Relaxed structures from a DFT study of these cases:
- interstitial N in MoP (P-6m2)
- a neutral Mo vacancy in MoP (P-6m2)
- N trapped at a vacancy of Mo in MoP (P-6m2)
- a neutral P vacancy in MoP (P-6m2)
- N trapped at a vacancy of P in MoP (P-6m2)
- N migration by the interstitial mechanism in MoP (P-6m2)

They can include metastable forms, forms that only their symmetry keeps from distorting, and reference structures, such as a clean host or a free molecule. Many lattices were held, and may come from another functional. Learned potentials proposed many of the starting structures, and made any amorphous part.

A supercell (64 Mo, 1 N and 64 P atoms), relaxed in r2SCAN:
129
Lattice="0 0 12.725 12.9422 0 0 -6.4711 11.2082 0" pbc="T T T"
Mo 0.001 0.007 0.005
Mo 6.471 0 0.002
Mo 4.855 2.81 0.005
Mo 8.088 2.81 0.005
Mo -3.228 5.6 0.005
Mo 3.23 5.599 0.005
Mo -1.625 8.403 0.005
Mo 1.624 8.402 0.004
Mo -3.242 11.203 0.004
Mo 3.242 11.204 0.004
Mo 6.472 5.59 0.064
Mo -4.841 8.412 0.064
Mo 4.839 8.414 0.065
P -0.001 1.87 1.591
P 3.232 1.869 1.588
P 6.47 1.87 1.592
P 9.707 1.87 1.588
P -1.616 4.669 1.588
P 1.615 4.669 1.591
P 4.842 4.662 1.606
P 8.099 4.662 1.606
P -3.223 7.467 1.606
P -0.002 7.47 1.588
P 3.22 7.467 1.606
P -4.852 10.287 1.606
P -1.621 10.274 1.592
P 1.617 10.274 1.591
P 4.849 10.29 1.606
P 6.47 7.472 1.732
Mo 0.002 0.005 3.186
Mo 3.237 0.006 3.181
Mo 6.472 -0.001 3.176
Mo 9.704 0.005 3.181
Mo -1.616 2.803 3.176
Mo 1.619 2.801 3.177
Mo 4.849 2.797 3.181
Mo 8.094 2.797 3.181
Mo -3.228 5.599 3.187
Mo -0.001 5.602 3.176
Mo 3.232 5.599 3.187
Mo 6.472 5.582 3.21
Mo -4.834 8.416 3.21
Mo -1.611 8.403 3.181
Mo 1.612 8.405 3.181
Mo 4.835 8.417 3.21
P -0.001 1.879 4.766
P 3.229 1.871 4.764
P 6.469 1.865 4.762
P 9.711 1.872 4.764
P -1.61 4.665 4.768
P 1.607 4.665 4.766
P 4.843 4.663 4.775
P 8.095 4.663 4.775
P -3.226 7.469 4.775
P -0.001 7.466 4.764
P 3.222 7.47 4.774
P 6.469 7.473 4.797
P -4.852 10.286 4.775
P -1.616 10.277 4.762
P 1.612 10.277 4.762
P 4.848 10.286 4.774
Mo 0.001 0.019 6.35
Mo 3.246 0.015 6.352
Mo 6.472 -0.001 6.357
Mo 9.696 0.014 6.352
Mo -1.615 2.802 6.361
Mo 1.619 2.801 6.361
Mo 4.846 2.785 6.352
Mo 8.097 2.784 6.352
Mo -3.218 5.593 6.351
Mo 0.001 5.601 6.361
Mo 3.219 5.593 6.35
Mo 6.471 5.586 6.361
Mo -4.838 8.415 6.36
Mo -1.598 8.408 6.352
Mo 1.599 8.408 6.352
Mo 4.838 8.415 6.361
P 6.469 1.865 7.947
P 4.809 4.639 7.911
P 8.131 4.639 7.91
P 3.183 7.45 7.911
P -3.188 7.45 7.91
P 6.469 7.473 7.936
P -4.848 10.327 7.911
P -1.617 10.277 7.948
P 1.613 10.277 7.949
P 4.846 10.33 7.911
P 0 1.878 7.954
P 3.236 1.867 7.953
P 9.703 1.868 7.954
P -1.609 4.665 7.955
P 1.609 4.665 7.954
P -0.002 7.474 7.954
Mo 0.002 0.008 9.532
Mo 3.235 0 9.543
Mo 6.471 0 9.546
Mo 9.708 0.002 9.544
Mo 1.624 2.798 9.544
Mo 4.853 2.802 9.543
Mo 8.088 2.802 9.543
Mo 11.321 2.798 9.545
Mo 6.472 5.402 9.463
Mo -3.227 5.599 9.532
Mo 0.002 5.609 9.545
Mo 3.229 5.598 9.532
Mo -1.618 8.406 9.543
Mo 1.617 8.403 9.543
Mo -4.677 8.506 9.463
Mo 4.675 8.508 9.462
P 6.468 7.474 10.392
P 0 1.867 11.131
P 3.238 1.866 11.137
P 6.47 1.869 11.144
P 9.703 1.869 11.137
P -1.62 4.671 11.13
P 1.619 4.67 11.131
P 4.847 4.667 11.141
P 8.093 4.668 11.141
P -3.232 7.469 11.141
P -0.003 7.474 11.136
P 3.228 7.468 11.141
P -4.854 10.281 11.141
P -1.62 10.274 11.143
P 1.618 10.274 11.143
P 4.853 10.282 11.141
N 6.468 7.474 12.005
Mo -1.616 2.8 12.722
Mo 1.619 2.801 12.723
Mo 0.002 5.603 12.722

A supercell (63 Mo, 1 N and 64 P atoms), relaxed in r2SCAN:
128
Lattice="0 0 12.725 12.9422 0 0 -6.4711 11.2082 0" pbc="T T T"
Mo 4.85 2.798 0.003
Mo 8.091 2.8 0.001
Mo -3.231 5.607 0.004
Mo 0.001 5.605 0.005
Mo 3.229 5.607 0.005
Mo 6.472 5.607 0.003
Mo -1.614 8.403 0.004
Mo 1.617 8.404 0.005
Mo -0.001 11.201 0.004
N 0 -0.001 1.173
P 0 1.763 1.46
P -4.944 10.325 1.457
P 4.943 10.325 1.46
P 3.228 1.864 1.573
P 6.47 1.867 1.596
P 9.712 1.864 1.571
P -1.612 4.656 1.602
P 1.61 4.656 1.604
P 4.852 4.67 1.597
P 8.088 4.67 1.596
P -3.245 7.484 1.603
P -0.001 7.472 1.604
P 3.243 7.484 1.604
P 6.47 7.479 1.573
P -1.634 10.275 1.603
P 1.632 10.275 1.602
Mo 6.472 0 3.18
Mo 9.758 0 3.167
Mo 1.593 2.756 3.168
Mo 4.848 2.797 3.179
Mo 8.095 2.797 3.179
Mo 11.349 2.756 3.167
Mo 0 5.591 3.185
Mo 3.237 5.602 3.18
Mo 6.471 5.609 3.179
Mo 9.706 5.601 3.18
Mo -4.878 8.449 3.167
Mo -1.628 8.411 3.184
Mo 1.628 8.411 3.185
Mo 4.88 8.449 3.168
Mo -3.286 11.207 3.167
Mo -6.47 11.206 3.345
P -0.002 1.858 4.827
P 3.225 1.862 4.769
P 6.47 1.87 4.764
P 9.714 1.862 4.769
P -1.622 4.65 4.764
P 1.619 4.65 4.763
P 4.854 4.669 4.764
P 8.086 4.668 4.764
P -3.255 7.479 4.763
P -0.002 7.472 4.774
P 3.252 7.479 4.763
P 6.47 7.482 4.769
P -4.862 10.278 4.829
P -1.634 10.286 4.763
P 1.632 10.286 4.764
P 4.859 10.279 4.827
Mo 3.239 0.003 6.371
Mo 6.472 0.002 6.358
Mo 9.705 0.003 6.371
Mo 1.623 2.801 6.371
Mo 4.851 2.799 6.359
Mo 8.093 2.799 6.359
Mo 11.32 2.8 6.371
Mo 0.001 5.596 6.359
Mo 3.239 5.601 6.356
Mo 6.472 5.606 6.359
Mo 9.704 5.601 6.358
Mo -1.624 8.409 6.359
Mo 1.624 8.408 6.359
Mo 4.856 8.401 6.371
Mo 8.087 8.4 6.371
Mo 0 -0.001 6.454
P 1.62 4.673 7.949
P 4.852 4.67 7.949
P -0.001 7.471 7.933
P 3.233 7.466 7.949
P -0.002 1.888 7.988
P 3.236 1.869 7.965
P 6.469 1.869 7.95
P 9.703 1.869 7.966
P -1.622 4.674 7.952
P 8.086 4.67 7.95
P -3.234 7.467 7.952
P 6.47 7.469 7.965
P -4.838 10.264 7.987
P -1.614 10.274 7.953
P 1.611 10.274 7.952
P 4.834 10.264 7.988
Mo -1.614 2.815 9.549
Mo 1.615 2.815 9.549
Mo 4.851 2.802 9.545
Mo 8.09 2.8 9.544
Mo -3.234 5.604 9.543
Mo 0.002 5.608 9.539
Mo 3.234 5.604 9.543
Mo 6.469 5.605 9.545
Mo -4.84 8.402 9.549
Mo -1.612 8.402 9.539
Mo 1.614 8.4 9.539
Mo 4.84 8.4 9.549
Mo -3.226 11.197 9.549
Mo 0 11.205 9.543
Mo 3.225 11.197 9.549
Mo -6.47 11.207 9.598
P -0.001 1.832 11.141
P 3.229 1.865 11.139
P 6.469 1.865 11.139
P 9.71 1.865 11.138
P -1.61 4.689 11.131
P 1.609 4.687 11.131
P 4.85 4.671 11.141
P 8.09 4.672 11.139
P -3.217 7.471 11.13
P 0 7.471 11.137
P 3.216 7.469 11.131
P 6.469 7.477 11.139
P -4.884 10.291 11.143
P -1.608 10.257 11.13
P 1.604 10.257 11.131
P 4.882 10.291 11.141
Mo 3.26 0.008 12.709
Mo 9.683 0.008 12.708
Mo 1.637 2.818 12.709
Mo 11.305 2.817 12.708
Mo 4.848 8.38 12.709
Mo 8.093 8.379 12.708

A supercell (63 Mo, 1 N and 64 P atoms), relaxed in r2SCAN:
128
Lattice="0 0 12.725 12.9422 0 0 -6.4711 11.2082 0" pbc="T T T"
Mo 3.081 0.04 0
Mo 6.452 0.001 -0.001
N 0.996 0.934 -0.001
Mo -1.594 2.775 0
Mo 4.859 2.82 0
Mo 8.103 2.799 0
Mo 1.661 2.942 0
Mo -3.221 5.599 0
Mo 0.015 5.62 0
Mo 3.257 5.65 0
Mo 6.474 5.615 0
Mo -1.645 8.434 -0.001
Mo 1.613 8.408 0
Mo 4.855 8.41 -0.001
Mo 8.088 8.376 0
Mo 3.223 11.202 -0.001
P 0.059 1.627 1.388
P 3.254 1.914 1.624
P 6.474 1.87 1.582
P 9.731 1.859 1.577
P -1.599 4.649 1.59
P 1.634 4.703 1.608
P 4.857 4.687 1.593
P 8.093 4.668 1.587
P -3.224 7.461 1.597
P -0.017 7.483 1.588
P 3.229 7.494 1.6
P 6.463 7.481 1.587
P -1.67 10.303 1.582
P 1.604 10.268 1.591
P 4.886 10.291 1.595
P -4.913 10.189 1.661
Mo 6.458 -0.001 3.174
Mo -1.593 2.782 3.178
Mo 1.58 2.788 3.155
Mo 4.869 2.812 3.184
Mo 8.091 2.793 3.176
Mo -3.227 5.593 3.179
Mo -0.003 5.602 3.181
Mo 3.242 5.616 3.188
Mo 6.471 5.606 3.183
Mo -1.624 8.413 3.181
Mo 1.607 8.406 3.184
Mo 4.844 8.409 3.186
Mo 8.101 8.363 3.201
Mo -3.263 11.206 3.176
Mo 3.236 11.202 3.178
Mo 6.46 11.191 3.166
P -0.007 1.873 4.755
P 3.215 1.883 4.759
P 6.472 1.864 4.769
P 9.717 1.876 4.762
P -1.619 4.647 4.762
P 1.614 4.661 4.763
P 4.852 4.67 4.776
P 8.09 4.66 4.769
P -3.22 7.452 4.781
P -0.01 7.467 4.775
P 3.223 7.472 4.777
P 6.459 7.461 4.783
P -4.855 10.254 4.791
P -1.635 10.284 4.766
P 1.605 10.28 4.768
P 4.828 10.266 4.786
Mo 3.228 0.011 6.362
Mo 9.687 0.005 6.362
Mo 12.93 0 6.362
Mo -1.604 2.792 6.362
Mo 1.601 2.8 6.362
Mo 4.849 2.798 6.362
Mo 8.098 2.795 6.362
Mo -0.001 5.594 6.362
Mo 3.227 5.594 6.362
Mo 6.474 5.593 6.362
Mo 9.713 5.58 6.362
Mo -1.618 8.41 6.362
Mo 1.608 8.408 6.362
Mo 4.841 8.392 6.362
Mo 8.093 8.38 6.362
Mo -0.012 11.206 6.362
P 4.852 4.67 7.948
P -3.22 7.452 7.943
P -0.01 7.467 7.949
P 3.223 7.472 7.947
P 6.459 7.461 7.94
P -4.855 10.254 7.933
P 4.828 10.266 7.938
P -0.007 1.873 7.969
P 3.215 1.883 7.965
P 6.472 1.864 7.955
P 9.717 1.876 7.962
P -1.619 4.647 7.962
P 1.614 4.661 7.961
P 8.09 4.66 7.955
P -1.635 10.284 7.959
P 1.605 10.28 7.956
Mo -1.593 2.782 9.546
Mo 4.869 2.812 9.54
Mo 8.091 2.793 9.548
Mo -3.227 5.593 9.545
Mo -0.003 5.602 9.543
Mo 3.242 5.616 9.536
Mo 6.471 5.606 9.541
Mo -1.623 8.413 9.543
Mo 1.607 8.406 9.54
Mo 4.844 8.409 9.538
Mo 8.101 8.363 9.523
Mo -3.263 11.206 9.548
Mo 3.236 11.202 9.546
Mo 6.458 -0.001 9.55
Mo 1.58 2.788 9.569
Mo 6.46 11.191 9.558
P 3.253 1.914 11.1
P 6.474 1.87 11.142
P 9.73 1.859 11.147
P -1.599 4.649 11.134
P 1.634 4.703 11.116
P 4.857 4.687 11.131
P 8.093 4.668 11.137
P -3.224 7.461 11.127
P -0.016 7.483 11.136
P 3.229 7.494 11.123
P 6.463 7.481 11.137
P -4.913 10.189 11.063
P -1.67 10.303 11.141
P 1.605 10.268 11.133
P 4.886 10.291 11.128
P 0.059 1.627 11.337

A supercell (64 Mo, 1 N and 63 P atoms), relaxed in r2SCAN:
128
Lattice="0 0 12.725 12.9422 0 0 -6.4711 11.2082 0" pbc="T T T"
Mo 0 0.098 0.047
Mo -1.53 2.751 0.049
Mo 1.532 2.751 0.048
Mo 4.853 2.8 0.004
Mo 8.091 2.802 0.004
Mo 0.001 5.605 0.007
Mo 3.236 5.601 0.004
Mo 6.472 5.603 0
Mo 9.707 5.601 0.004
Mo -4.853 8.406 0.004
Mo -1.613 8.407 -0.001
Mo 1.615 8.407 -0.001
Mo 4.855 8.405 0.004
Mo -3.232 11.205 0.007
Mo 0 11.202 -0.001
Mo 3.235 11.205 0.007
N -0.006 1.872 1.518
P 3.219 1.863 1.591
P 6.47 1.861 1.591
P 9.72 1.863 1.591
P -1.608 4.659 1.591
P 1.605 4.659 1.591
P 4.852 4.67 1.591
P 8.087 4.67 1.591
P -3.231 7.475 1.592
P -0.001 7.476 1.593
P 3.229 7.475 1.592
P 6.47 7.471 1.591
P -4.859 10.29 1.591
P -1.616 10.272 1.593
P 1.613 10.272 1.592
P 4.856 10.29 1.591
Mo 0.001 0.082 3.138
Mo -1.543 2.758 3.135
Mo 1.546 2.759 3.137
Mo 3.235 -0.001 3.176
Mo 9.71 0 3.175
Mo 4.853 2.801 3.178
Mo 8.091 2.802 3.177
Mo 0.001 5.6 3.176
Mo 3.237 5.602 3.178
Mo 6.472 5.602 3.181
Mo 9.706 5.601 3.177
Mo -4.853 8.405 3.178
Mo -1.614 8.407 3.184
Mo 1.616 8.406 3.184
Mo 4.855 8.405 3.178
Mo 0 11.203 3.184
P 3.213 1.88 4.742
P 9.728 1.879 4.741
P -1.618 4.644 4.741
P 1.617 4.645 4.742
P -4.876 10.287 4.742
P 4.874 10.287 4.742
P 0 1.867 4.766
P 6.47 1.868 4.772
P 4.852 4.669 4.768
P 8.088 4.669 4.768
P -3.237 7.471 4.772
P -0.001 7.467 4.778
P 3.235 7.472 4.773
P 6.47 7.473 4.768
P -1.623 10.276 4.779
P 1.621 10.276 4.778
Mo 0.001 0.003 6.358
Mo 3.224 0.006 6.356
Mo 6.472 0.003 6.364
Mo 9.719 0.006 6.356
Mo -1.613 2.799 6.357
Mo 1.615 2.798 6.358
Mo 4.846 2.8 6.358
Mo 8.099 2.8 6.358
Mo -3.23 5.595 6.358
Mo 0.001 5.589 6.356
Mo 3.233 5.596 6.358
Mo 6.472 5.603 6.362
Mo -4.856 8.412 6.358
Mo -1.62 8.402 6.364
Mo 1.622 8.403 6.364
Mo 4.858 8.412 6.358
P -0.001 1.868 7.956
P 3.233 1.866 7.954
P 6.47 1.876 7.954
P 9.708 1.865 7.953
P -1.616 4.669 7.954
P 1.614 4.669 7.953
P 4.85 4.668 7.953
P 8.091 4.668 7.953
P -3.244 7.467 7.953
P -0.001 7.462 7.952
P 3.241 7.468 7.954
P 6.47 7.475 7.953
P -4.854 10.276 7.954
P -1.627 10.278 7.953
P 1.625 10.278 7.952
P 4.851 10.276 7.954
Mo 6.472 0.002 9.542
Mo 1.62 2.8 9.549
Mo 4.846 2.8 9.549
Mo 8.098 2.8 9.549
Mo -3.229 5.595 9.549
Mo 3.232 5.596 9.549
Mo 6.472 5.603 9.545
Mo -4.856 8.412 9.549
Mo -1.62 8.402 9.542
Mo 1.621 8.403 9.542
Mo 4.858 8.412 9.549
Mo -6.47 11.206 9.55
Mo 3.225 0.005 9.551
Mo 9.718 0.004 9.551
Mo -1.618 2.801 9.55
Mo 0.001 5.59 9.551
P -0.001 1.867 11.121
P 6.47 1.867 11.134
P 4.851 4.669 11.139
P 8.089 4.669 11.139
P -3.236 7.472 11.134
P -0.001 7.469 11.129
P 3.234 7.472 11.134
P 6.47 7.473 11.139
P -1.621 10.275 11.128
P 1.619 10.275 11.129
P 3.214 1.876 11.166
P 9.726 1.876 11.167
P -1.616 4.647 11.167
P 1.615 4.647 11.166
P -4.872 10.287 11.166
P 4.87 10.286 11.165
